amorphous SiCN:H dielectric whose H atomic fraction is 21% (represented by Si46N32C26H28), reaction Si-N + HF → Si-F + H-N of one molecule with one Si-N bond, average of 2 typical bonds by rev-vdW-DF2 on r2SCAN+rVV10 geometries (remark: the same calculation in r2SCAN+rVV10 missed its lab check on reaction energies; the glass is a bond-switching model; this glass's gap and easiest reactions may be those of defects; many such bonds gave no path; at some sites the attacked bond doesn't fully break) => reaction energy relative to the gas-phase molecule and the pristine glass (negative = exothermic) 0.34 eV
gas-phase dissociation HfEtCl⁺ (rearranged) → HfEt⁺ (rearranged) + Cl by ωB97M-V//ωB97X-D3(BJ) (remark: not checked against measurements; spin-contaminated) => dissociation energy D_0 4.87 eV
the reaction CH2CCH* → CHCCH* + H* on W(110) by r2SCAN+rVV10//rev-vdW-DF2 (remark: the same calculation in rev-vdW-DF2 missed its lab check) => activation energy (E_a) relative to the adsorbed reactant state 0.85 eV
reaction Ru(acac)2* + O* → Ru(acac)* + CH3C(O)2CHC(CH3)O* on Ru(10-15), acac: acetylacetonate by harmonic transition-state theory on rev-vdW-DF2 (remark: this method missed its lab check on barriers; a much lower path may exist) => base-10 logarithm of the per-site forward rate constant in s⁻¹ at 200 °C and unit coverages -12.8, base-10 logarithm of the per-site forward rate constant in s⁻¹ at 300 °C and unit coverages -8.4, base-10 logarithm of the per-site forward rate constant in s⁻¹ at 400 °C and unit coverages -5.3, log10(k_rev/s⁻¹) at 300 °C, per site at unit coverages -3.9
the sublimation Nb4Cl16F4(s) → Nb4Cl16F4(g), molecular crystal, space group P-1, 1 formula unit per primitive cell by rev-vdW-DF2 (remark: this method missed its lab check on differences between like compounds; this functional's sublimation energies depend on the pseudopotentials) => sublimation energy excluding zero-point and thermal contributions 159.0 kJ mol⁻¹, molar sublimation enthalpy Δ_subH_m(298 K) 154.1 kJ mol⁻¹, ΔE (crystal → unrelaxed gas-phase molecules) 160.3 kJ mol⁻¹, molecular relaxation energy (gas-phase minimum minus isolated molecule at its crystal geometry) -1.2 kJ mol⁻¹
Hf(0001) substrate with a pseudomorphic Ag coating by r2SCAN+rVV10 (remark: this method missed its lab check on wetting; the slab's magnetism may be an artefact) => ΔE per atom for adding monolayer 1 from unstrained bulk metal (< 0 for wetting) -0.40 eV, differential formation energy per atom of monolayer 2 (reference: unstrained bulk metal) 0.16 eV, differential formation energy per atom of monolayer 3 (reference: unstrained bulk metal) 0.20 eV, γ(1 ML/substrate) − γ(bare substrate), with μ_metal = E_bulk -0.73 J m-2, binding energy per atom of the first monolayer relative to free atoms (positive = bound) 3.57 eV, overlayer-to-subsurface energy difference per atom, E_sub − E_surf, for the first ML capped by one substrate layer 0.96 eV
adsorbate-free Si(001)-(2x1), band of the As-H stretch of AsH2 bonded to Si (the lower in wavenumber of 2 such; one mode per cell) at the reacting site after the step AsH3(g) → AsH2* + H* (at the two atoms of one dimer (bare Si and bare Ge)), 2.4 nm² supercell by r2SCAN+rVV10 (remark: not checked against measurements; this method's intensities are noisy on Si and Ge, and weak ones by twofold or more; the product may have lower forms) => IR intensity per cell with the field normal to the surface 0.7 km/mol
third intermediate in the aqueous cleavage of the Si-O bond of Si(OSiH3)(OH)2-OSiH3 (a cluster model of SiO2) by water (helped by F⁻), 3 further explicit waters, etchant at 1 mol/L, associative path; at this point: adduct by ωB97M-V/SMD//B3LYP-D4 => WBI(Si–O_leaving) 0.35, intrinsic atomic orbital (IAO) charge on the Si center 1.86 e, IAO partial charge of the leaving oxygen atom -0.86 e
an adlayer of atomic F on Si-terminated ZrSi2(021) (axes c < a < b), 0.92 nm² cell by harmonic free energies on RPBE//rev-vdW-DF2 (remark: not checked against measurements; rough, and ignores reactions; a lower bound, as no denser layer was counted) => coverage in equilibrium with 10 Pa of F2 at 200 °C 18.6 per nm², coverage in equilibrium with 10 Pa of F2 at 300 °C 18.6 per nm², coverage in equilibrium with 10 Pa of F2 at 400 °C 18.6 per nm²
gaseous BiF2, name: bismuth difluoride by CCSD(T)//ωB97X-D3(BJ) (remark: not checked against measurements; a ground state's spin is unsure) => AEA 1.75 eV, E(neutral) − E(anion) at the anion's equilibrium geometry 2.86 eV
a-In–Ga–Zn–O with cation ratio In:Ga:Zn = 2:2:1, O atom (bonded to 3 Ga at 1.88 to 1.91 Å), defect-free, melt-quenched sample 1 by LAK on r2SCAN geometries (remark: such values missed their lab check; a learned potential made the glass) => electric quadrupole coupling constant C_Q of the O-17 nucleus 5.45 MHz
the gas-phase dissociative ionization e⁻ + Ru(CO)3(PMe3) → Ru(CO)3⁺ + PMe3 + 2 e⁻ by B2GP-PLYP-D3(BJ)//ωB97X-D3(BJ) (remark: not checked against measurements) => thermochemical threshold E_th(0 K) 10.23 eV